Computed values

HSEsol run on Ca7Ag16PdTe16 [C2/m] finished: crystal density = 6.59 g/cm³, E_hull (compound itself excluded from the hull) = 35 meV atom⁻¹
DFT (r2SCAN) run on barium bismuthate [Pm] finished: crystal density = 7.89 g/cm³, E_coh = 4.55 eV atom⁻¹, D(EF) = 0.04 per eV per atom [expt.: BaBiO3 (orthorhombic): density = 7.88 g/cm³]
r2SCAN+rVV10 run on defect chalcopyrite cadmium aluminum selenide finished: crystal density = 4.48 g/cm³, E_hull (compound itself excluded from the hull) = -21 meV atom⁻¹, E_coh = 3.76 eV atom⁻¹ [expt.: density = 4.54 g/cm³ (tetragonal, chalcopyrite type, calculated from X-ray cell)]
DFT (r2SCAN) run on Hf3Ti4TlPbB12 [P3m1] finished: crystal density = 8.98 g/cm³, E_hull (compound itself excluded from the hull) = 62 meV atom⁻¹, E_coh = 6.47 eV atom⁻¹, D(EF) = 0.18 per eV per atom
r2SCAN+rVV10 run on ferrotapiolite (iron(II) tantalate) finished: crystal density = 8.28 g/cm³, E_hull (compound itself excluded from the hull) = -14 meV atom⁻¹, E_coh = 7.08 eV atom⁻¹ [expt.: density = 7.9 g/cm³ (tapiolite)]
r2SCAN+rVV10 run on Sr4Bi2O [I4/mmm] finished: crystal density = 5.39 g/cm³, E_hull (compound itself excluded from the hull) = 317 meV atom⁻¹, E_coh = 3.65 eV atom⁻¹
r2SCAN+rVV10 run on Mg2TlSn2As5 [P1] finished: crystal density = 5.15 g/cm³, E_hull (compound itself excluded from the hull) = 42 meV atom⁻¹, E_coh = 3.11 eV atom⁻¹
DFT (r2SCAN) run on Hf3Ti3C4Bi2 [P3m1] finished: crystal density = 10.51 g/cm³, E_coh = 6.47 eV atom⁻¹, D(EF) = 0.40 per eV per atom
r2SCAN+D4 run on Cd(NH3)2F2 [C2/m] finished: crystal density = 3.44 g/cm³
DFT (r2SCAN) run on TiNbGaGe3 [C2] finished: crystal density = 7.39 g/cm³, E_hull (compound itself excluded from the hull) = 39 meV atom⁻¹, E_coh = 4.64 eV atom⁻¹, D(EF) = 0.32 per eV per atom
DFT (r2SCAN) run on TiVP4 [Cm] finished: crystal density = 4.26 g/cm³, E_hull (compound itself excluded from the hull) = 115 meV atom⁻¹, E_coh = 4.49 eV atom⁻¹, D(EF) = 0.40 per eV per atom
optB86b-vdW run on AlSCl [P-3m1] finished: crystal density = 2.24 g/cm³, E_hull (compound itself excluded from the hull) = 38 meV atom⁻¹ [expt.: AlSCl (orthorhombic): density = 1.87 g/cm³]
DFT (r2SCAN) run on TaMnB [Pnma] finished: crystal density = 12.07 g/cm³, E_hull (compound itself excluded from the hull) = 53 meV atom⁻¹, E_coh = 6.33 eV atom⁻¹, D(EF) = 0.54 per eV per atom
HSE06+D3 run on BiTi6S13Cl [R-3] finished: crystal density = 3.58 g/cm³, E_hull (compound itself excluded from the hull) = 119 meV atom⁻¹
DFT (r2SCAN) run on Cd3Ga2Te2O12 [I41/acd] finished: crystal density = 6.34 g/cm³, E_hull (compound itself excluded from the hull) = 75 meV atom⁻¹, E_coh = 3.91 eV atom⁻¹
DFT (r2SCAN) run on calcium hafnate [R3c] finished: crystal density = 6.81 g/cm³, E_hull (compound itself excluded from the hull) = 16 meV atom⁻¹, E_coh = 7.03 eV atom⁻¹
DFT (r2SCAN) run on SrLaPd2As2O2 [P4mm] finished: crystal density = 6.61 g/cm³, E_hull (compound itself excluded from the hull) = 49 meV atom⁻¹, E_coh = 5.00 eV atom⁻¹, D(EF) = 0.27 per eV per atom
DFT (r2SCAN) run on Pd8Zr12N9 [R-3] finished: crystal density = 8.48 g/cm³, E_coh = 6.34 eV atom⁻¹, D(EF) = 0.341 per eV per atom
DFT (r2SCAN) run on SrY2O4 [Pnma] finished: crystal density = 5.35 g/cm³, E_hull (compound itself excluded from the hull) = -11 meV atom⁻¹, E_coh = 6.68 eV atom⁻¹ [expt.: density = 5.28 g/cm³ (polycrystal, 298 K, 98.8% dense, geometric measurement)]
DFT (r2SCAN) run on Tl2WO4 [C2] finished: crystal density = 7.90 g/cm³, E_hull (compound itself excluded from the hull) = -36 meV atom⁻¹, E_coh = 5.12 eV atom⁻¹ [expt.: Tl2WO4 (hexagonal): density = 7.854 g/cm³]
DFT (r2SCAN) run on Ca2Si3O8 [P2_1/c] finished: crystal density = 2.83 g/cm³, E_hull (compound itself excluded from the hull) = 48 meV atom⁻¹, E_coh = 6.32 eV atom⁻¹
DFT (r2SCAN) run on AlZrNbO6 [P321] finished: crystal density = 5.23 g/cm³, E_hull (compound itself excluded from the hull) = 43 meV atom⁻¹, E_coh = 6.91 eV atom⁻¹
r2SCAN+rVV10 run on Cs2S6O19 [P-1] finished: crystal density = 2.98 g/cm³, E_hull (compound itself excluded from the hull) = 15 meV atom⁻¹, E_coh = 4.21 eV atom⁻¹
r2SCAN+rVV10 run on LiPdF6 [R-3] finished: crystal density = 4.24 g/cm³, E_hull (compound itself excluded from the hull) = -8 meV atom⁻¹, E_coh = 3.18 eV atom⁻¹
r2SCAN+rVV10 run on CaSn2Se5 [Cmcm] finished: crystal density = 5.50 g/cm³, E_coh = 3.65 eV atom⁻¹
r2SCAN+rVV10 run on Ac2TeS2 [P-3m1] finished: crystal density = 6.48 g/cm³, E_hull (compound itself excluded from the hull) = -35 meV atom⁻¹, E_coh = 5.65 eV atom⁻¹
DFT (r2SCAN) run on PtCuSi2 [P2_1/m] finished: crystal density = 9.15 g/cm³, E_hull (compound itself excluded from the hull) = 74 meV atom⁻¹, E_coh = 5.02 eV atom⁻¹, D(EF) = 0.25 per eV per atom
DFT-PBEsol run on Rb3PbLa4Ta5O21 [Pm] finished: crystal density = 6.43 g/cm³, E_hull (compound itself excluded from the hull) = 78 meV atom⁻¹
HSEsol run on RaCd18Zn17Se35S [Cm] finished: crystal density = 5.58 g/cm³, E_hull (compound itself excluded from the hull) = 34 meV atom⁻¹
DFT (r2SCAN) run on RbV7O16 [P1] finished: crystal density = 3.40 g/cm³, E_hull (compound itself excluded from the hull) = 53 meV atom⁻¹, E_coh = 5.82 eV atom⁻¹, D(EF) = 0.23 per eV per atom
DFT (r2SCAN) run on NiPd3S4 [P4_2/m] finished: crystal density = 6.28 g/cm³, E_hull (compound itself excluded from the hull) = -10 meV atom⁻¹, E_coh = 4.08 eV atom⁻¹
DFT (r2SCAN) run on WMn4Ni8Hg8 [P4/m] finished: crystal density = 11.43 g/cm³, E_hull (compound itself excluded from the hull) = 268 meV atom⁻¹, E_coh = 2.81 eV atom⁻¹, D(EF) = 0.36 per eV per atom